{"compound": "ZnCdMg₂Te₄", "space_group": "R3m", "system": "(112̄0) surface, film thickness 6.7 Å", "method": "r2SCAN+SOC", "remark": "doubtful: it includes the strain energy of another functional's geometry", "γ_surf [J m⁻²]": 0.3}
{"compound": "Cu₃AuPd", "space_group": "C2/c", "system": "(0 0 1) surface, film thickness 6.5 Å", "method": "DFT (PBEsol)", "γ_surf [J m⁻²]": 1.5}
{"compound": "Cu₂Ni₅Ti", "space_group": "I4/mmm", "system": "(1 0 0) surface, film thickness 3.6 Å", "method": "r2SCAN meta-GGA", "γ_surf [J m⁻²]": 2.3}
{"compound": "Sn₅Te₆", "space_group": "C2/m", "system": "(1 1 0) surface, film thickness 18.6 Å", "method": "HSE06 hybrid DFT", "remark": "doubtful: it includes the strain energy of another functional's geometry", "γ_surf [J m⁻²]": 0.2}
{"compound": "AcSCl", "space_group": "F4̄3m", "system": "(1 1 0) surface, film thickness 12.3 Å", "method": "PET-OMat-S (machine-learned potential)", "γ_surf [J m⁻²]": 0.4}
{"compound": "GaZnNO", "space_group": "Pmc2₁", "system": "(0 1 0) surface, film thickness 16.7 Å", "method": "LAK", "remark": "doubtful: it includes the strain energy of another functional's geometry", "γ_surf [J m⁻²]": 1.5}
{"compound": "AlAgAu₂", "space_group": "P4/mmm", "system": "(1 1 0) surface, film thickness 6.6 Å", "method": "SOGGA", "remark": "doubtful: it includes the strain energy of another functional's geometry", "γ_surf [J m⁻²]": 1.2}
{"compound": "Al₃Ag₄", "space_group": "Cm", "system": "(0 1 0) surface, film thickness 4.4 Å", "method": "MACE-MPA-0 (machine-learned potential)", "γ_surf [J m⁻²]": 0.9}
{"compound": "AlCo₂YC", "space_group": "Cmcm", "system": "(1 0 0) surface, film thickness 7.6 Å", "method": "HSE12s", "remark": "doubtful: it includes the strain energy of another functional's geometry", "γ_surf [J m⁻²]": 2.2}
{"compound": "PdHf₂Ge₂", "space_group": "P4/mbm", "system": "(1 0 0) surface, film thickness 6.5 Å", "method": "mBEEF", "remark": "doubtful: it includes the strain energy of another functional's geometry", "γ_surf [J m⁻²]": 1.8}
{"compound": "Sc6Ag5Sn", "space_group": "Immm", "system": "(001) surface, 14.4 Å film", "method": "HSE06 hybrid DFT", "remark": "doubtful: it includes the strain energy of another functional's geometry", "γ_surf [J m⁻²]": 1.3}
{"compound": "In₂S", "space_group": "P31m", "system": "(101̄0) surface, film thickness 5.7 Å", "method": "r2SCAN meta-GGA", "γ_surf [J m⁻²]": 0.3}
{"compound": "Ag₂YLa", "space_group": "Fm3̄m", "system": "(1 1 0) surface, film thickness 13.0 Å", "method": "r2SCAN+SOC", "remark": "doubtful: it includes the strain energy of another functional's geometry", "γ_surf [J m⁻²]": 0.9}
{"compound": "Ag4Zn3", "space_group": "I4/mmm", "system": "(100) surface, 7.6 Å film", "method": "PET-MAD-S 1.6 (machine-learned potential)", "γ_surf [J m⁻²]": 1.0}
{"compound": "RbBi2Br7", "space_group": "P-1", "system": "(100) surface, 14.7 Å film", "method": "DFT-LDA", "remark": "doubtful: it includes the strain energy of another functional's geometry", "γ_surf [J m⁻²]": 0.3}
{"compound": "AgPt₈", "space_group": "I4/mmm", "system": "(1 0 0) surface, film thickness 5.0 Å", "method": "DFT (PBEsol)", "γ_surf [J m⁻²]": 2.4}
{"compound": "Hg₃Cd₂S₂Te₃", "space_group": "R3m", "system": "(112̄0) surface, film thickness 4.4 Å", "method": "r2SCAN meta-GGA", "γ_surf [J m⁻²]": 0.2}
{"compound": "Al₂Rh₃W", "space_group": "P4/mmm", "system": "(1 1 0) surface, film thickness 12.1 Å", "method": "HSE06 hybrid DFT", "remark": "doubtful: it includes the strain energy of another functional's geometry", "γ_surf [J m⁻²]": 2.5}
{"compound": "UCaBa₂O₆", "space_group": "P2₁/c", "system": "(0 1 0) surface, film thickness 12.2 Å", "method": "HSE06 hybrid DFT", "γ_surf [J m⁻²]": 1.0}
{"compound": "HfRhGe", "space_group": "P-62m", "system": "(10-10) surface, 5.7 Å film", "method": "DFT (PBEsol)", "γ_surf [J m⁻²]": 2.5}
{"compound": "In₄ScY₂La", "space_group": "R3̄m", "system": "(112̄0) surface, film thickness 13.1 Å", "method": "r2SCAN meta-GGA", "γ_surf [J m⁻²]": 0.9}
{"compound": "La3BiS2", "space_group": "P-3m1", "system": "(11-20) surface, 8.6 Å film", "method": "r2SCAN+SOC", "remark": "doubtful: it includes the strain energy of another functional's geometry", "γ_surf [J m⁻²]": 0.9}
{"compound": "Bi₂YLa", "space_group": "R3̄m", "system": "(112̄0) surface, film thickness 4.5 Å", "method": "HSE06 hybrid DFT", "remark": "doubtful: it includes the strain energy of another functional's geometry", "γ_surf [J m⁻²]": 0.8}
{"compound": "NbHf₂C₃", "space_group": "P3̄m1", "system": "(101̄0) surface, film thickness 5.6 Å", "method": "r2SCAN meta-GGA", "γ_surf [J m⁻²]": 3.6}